Calculated properties

tetragonal CaCu2AlS4 (space group I-42m), constrained to the CaAg2AlS4 lattice by v2-sregTM (remark: doubtful: the average over energy may be far from the value at the Fermi level itself, and can even change the other way) => density of states within about 0.2 eV of the Fermi energy 0.380 states/eV per atom
tetragonal Zr2N (space group P4_2/mnm) by r²SCAN => room-temperature resistivity 27.6 μΩ cm
CsKMg2Sb2 (space group P4mm) by HSE => a 4.871 angstrom, unit cell dimension c 8.873 angstrom, crystal density 3.662 g cm⁻³, average nearest-neighbour interatomic distance 3.190 angstrom, Sb–neighbour distance averaged over the 4 closest atoms 2.930 angstrom
chalcopyrite ZnSnAs2 (space group I-42d), -1% biaxial strain in the (001) plane by DFT-LDA => lowest zone-centre optic mode frequency (negative when imaginary) 63.25 cm⁻¹
rhombohedral ZrMo4VN6 (space group R3), constrained to the ZrNb4VN6 lattice by HISS => computed E_gap 0.00 eV
trigonal ordered Hf0.5Zr1.5In (space group P-3m1) by GGA-PBEsol => E_form -0.27 eV/atom
cubic Cu3AsS4 (space group P-43m), under uniaxial strain of -2% in the [110] direction by r²SCAN => lowest zone-centre optic mode frequency (negative when imaginary) 76.76 cm⁻¹
trigonal CdZn2Se2Te (space group P3m1) by GGA-PBEsol => E_form -0.49 eV/atom